## NpAsTe (space group P4/nmm), +1% [001] uniaxial strain
BEEF-vdW results
D(E) averaged from about 0.2 eV below to about 0.2 eV above EF: 1.775 states/eV per atom
spin polarization P close to the Fermi level: 89.41 %
maximum spin magnetic moment on a single atom: 3.724 μ_B
energy difference ΔE with respect to the unstrained lattice: 0.473 meV per atom
σ (uniaxial, tension positive): 0.575 GPa

## NbAu2Co (space group P4/mmm), on the lattice of NbIr2Co
DFT-LDA results
D(E) averaged from about 0.2 eV below to about 0.2 eV above EF: 1.584 states/eV per atom
average vF: 2.036 10⁵ m/s
maximum spin magnetic moment on a single atom: 0.000 μ_B

## CoCu3Pt4 (space group P4/mmm)
r²SCAN results
D(E) averaged from about 0.2 eV below to about 0.2 eV above EF: 0.704 states/eV per atom
spin polarization P close to the Fermi level: -27.55 %
maximum spin magnetic moment on a single atom: 2.225 μ_B

## YSc2Pd3 (space group P4/mmm)
GGA-PBEsol results
D(E) averaged from about 0.2 eV below to about 0.2 eV above EF: 0.673 states/eV per atom

## PtAg3 (space group Pm-3m), at p = 8 GPa
TPSS results
remark: doubtful: the k-mesh, or the interpolation on it, may be too coarse
D(E) averaged from about 0.2 eV below to about 0.2 eV above EF: 0.295 states/eV per atom
average vF: 8.295 10⁵ m/s

## Be5Fe (space group F-43m), +1.5% [001] uniaxial strain
optB88-vdW+SOC results
D(E) averaged from about 0.2 eV below to about 0.2 eV above EF: 0.540 states/eV per atom
maximum spin magnetic moment on a single atom: 1.261 μ_B
largest magnitude of the atomic orbital moment μL: 0.106 μ_B

## FePd4Si2 (space group R-3m), on the lattice of FeRh4Si2
BLYP results
D(E) averaged from about 0.2 eV below to about 0.2 eV above EF: 0.611 states/eV per atom
spin polarization P close to the Fermi level: -45.03 %
maximum spin magnetic moment on a single atom: 2.558 μ_B

## ZnPd2In (space group P4/mmm)
r²SCAN results
D(E) averaged from about 0.2 eV below to about 0.2 eV above EF: 0.390 states/eV per atom
average vF: 7.570 10⁵ m/s
GH: 33.97 GPa
E_Hill: 94.52 GPa
total-energy difference E − E_Fm-3m: -1.42 meV per atom
Hill-averaged Poisson ratio: 0.391

## Ti3Mn2Pd (space group P4/mmm)
BEEF-vdW results
remark: doubtful: the average over energy may be far from the value at the Fermi level itself, and can even change the other way
D(E) averaged from about 0.2 eV below to about 0.2 eV above EF: 0.431 states/eV per atom

## Ba2Ag3Se2Te2 (space group I4/mmm)
WC results
D(E) averaged from about 0.2 eV below to about 0.2 eV above EF: 0.138 states/eV per atom

## VMo8 (space group I4/mmm), (001) plane strained biaxially by +2.4%
GGA-PBEsol results
D(E) averaged from about 0.2 eV below to about 0.2 eV above EF: 0.587 states/eV per atom
energy difference ΔE with respect to the unstrained lattice: 26.23 meV per atom
mean in-plane stress (negative in compression): 11.50 GPa

## Pd2Cd (space group C2/m)
r2SCAN+SOC results
D(E) averaged from about 0.2 eV below to about 0.2 eV above EF: 0.353 states/eV per atom

## PtTaNbTe6 (space group Cm), +3% biaxial strain in the (001) plane
vdW-DF-C09 results
D(E) averaged from about 0.2 eV below to about 0.2 eV above EF: 0.286 states/eV per atom

## Y4AuAsSe2 (space group P2/m), uniaxially strained by +1.6% along [010], zero transverse strain
r²SCAN results
D(E) averaged from about 0.2 eV below to about 0.2 eV above EF: 0.555 states/eV per atom
energy difference ΔE with respect to the unstrained lattice: 2.455 meV per atom
σ (uniaxial, tension positive): 1.993 GPa

## Zr5Se4 (space group I4/m)
r2SCAN+SOC results
D(E) averaged from about 0.2 eV below to about 0.2 eV above EF: 0.626 states/eV per atom

## MgNi2Ga (space group Fm-3m), lattice fixed to that of MgPd2Ga
WC results
D(E) averaged from about 0.2 eV below to about 0.2 eV above EF: 0.726 states/eV per atom
average vF: 4.688 10⁵ m/s
maximum spin magnetic moment on a single atom: 0.000 μ_B

## Mo3Ru2 (space group R-3m)
HSE results
D(E) averaged from about 0.2 eV below to about 0.2 eV above EF: 0.633 states/eV per atom

## Mn2CoZnC (space group P4/mmm)
PBEsol+SOC results
D(E) averaged from about 0.2 eV below to about 0.2 eV above EF: 0.868 states/eV per atom
maximum spin magnetic moment on a single atom: 2.176 μ_B
largest magnitude of the atomic orbital moment μL: 0.084 μ_B

## NiRhAl4 (space group Cmmm)
r²SCAN results
D(E) averaged from about 0.2 eV below to about 0.2 eV above EF: 0.224 states/eV per atom

## PbSnO2Br2 (space group P4mm)
r2SCAN+rVV10 results
D(E) averaged from about 0.2 eV below to about 0.2 eV above EF: 0.460 states/eV per atom

## MoNi5 (space group P-62m)
r²SCAN results
D(E) averaged from about 0.2 eV below to about 0.2 eV above EF: 1.106 states/eV per atom

## Cr2Ru3Sn (space group P4/mmm)
optB88-vdW+SOC results
D(E) averaged from about 0.2 eV below to about 0.2 eV above EF: 1.133 states/eV per atom
maximum spin magnetic moment on a single atom: 1.411 μ_B
largest magnitude of the atomic orbital moment μL: 0.021 μ_B

## LaMn2 (space group Fd-3m)
mBEEF results
remark: not the ground state
D(E) averaged from about 0.2 eV below to about 0.2 eV above EF: 1.323 states/eV per atom
spin polarization P close to the Fermi level: -39.03 %
maximum spin magnetic moment on a single atom: 3.811 μ_B

## Mo4CrMn3 (space group P4/mmm), +2% biaxial strain in the (001) plane
r²SCAN results
remark: doubtful
D(E) averaged from about 0.2 eV below to about 0.2 eV above EF: 0.909 states/eV per atom
spin polarization P close to the Fermi level: 42.66 %
maximum spin magnetic moment on a single atom: 2.885 μ_B
energy difference ΔE with respect to the unstrained lattice: 7.204 meV per atom
mean in-plane stress (negative in compression): 4.179 GPa

## Ni2Ge (space group P63/mmc)
GGA-PBEsol results
D(E) averaged from about 0.2 eV below to about 0.2 eV above EF: 0.613 states/eV per atom

## NiAs-type AlAs (space group P63/mmc), uniaxially strained by +2% along [0001], zero transverse strain
r²SCAN results
D(E) averaged from about 0.2 eV below to about 0.2 eV above EF: 0.190 states/eV per atom
average vF: 6.385 10⁵ m/s
energy difference ΔE with respect to the unstrained lattice: 3.514 meV per atom
σ (uniaxial, tension positive): 2.923 GPa

## TiCo4Pt (space group F-43m), -1.5% biaxial strain in the (111) plane, other dimensions held
GGA-PBEsol results
D(E) averaged from about 0.2 eV below to about 0.2 eV above EF: 1.526 states/eV per atom
spin polarization P close to the Fermi level: -66.17 %
maximum spin magnetic moment on a single atom: 1.377 μ_B
magneto-crystalline anisotropy energy per atom (positive values indicate an easy axis): 0.053 meV per atom
magnetocrystalline anisotropy energy density (positive for an easy axis): 0.740 MJ/m³
mL (most magnetic element): 0.048 μ_B

## CuNiO2 (space group I4122), (100) plane strained biaxially by +3%
GGA-PBEsol results
D(E) averaged from about 0.2 eV below to about 0.2 eV above EF: 0.680 states/eV per atom
energy difference ΔE with respect to the unstrained lattice: 11.30 meV per atom
mean in-plane stress (negative in compression): 5.967 GPa

## Hf3NbCN2 (space group Imm2), -0.5% uniaxial strain along [001]
r²SCAN results
D(E) averaged from about 0.2 eV below to about 0.2 eV above EF: 0.415 states/eV per atom
energy difference ΔE with respect to the unstrained lattice: 0.452 meV per atom
σ (uniaxial, tension positive): -1.979 GPa

## Nb4Ru5Al (space group P4/mmm)
r²SCAN results
D(E) averaged from about 0.2 eV below to about 0.2 eV above EF: 0.848 states/eV per atom

## Bi2S2Te (space group I4/mmm)
AM05 results
D(E) averaged from about 0.2 eV below to about 0.2 eV above EF: 0.392 states/eV per atom

## FePd3Cu (space group Cmcm)
r2SCAN+rVV10 results
D(E) averaged from about 0.2 eV below to about 0.2 eV above EF: 0.451 states/eV per atom
spin polarization P close to the Fermi level: -41.02 %
maximum spin magnetic moment on a single atom: 3.505 μ_B